{"formula": "short-circuited Ru(0001)/Pca2_1-Hf0.5Zr0.5O2(111)/Ru(0001) heterostructure", "case": "6 cation planes thick, ordered alloy, hcp Ru strained to fit the film, single domain, polarization counted from cubic fluorite, with Ga in place of all the outermost cations and 1/2 O removed for each outermost cation at its top interface, polarized toward the top interface, planes counted from the interface that the polarization points away from", "xc": "r2SCAN+rVV10", "remark": "not checked against measurements; an interface reacted", "mean cation Bader charge in cation plane 1 [e]": 2.58, "mean cation Bader charge in cation plane 2 [e]": 2.67, "mean cation Bader charge in cation plane 3 [e]": 2.68, "mean cation Bader charge in cation plane 4 [e]": 2.68, "mean cation Bader charge in cation plane 5 [e]": 2.67, "mean cation Bader charge in cation plane 6 [e]": 1.51}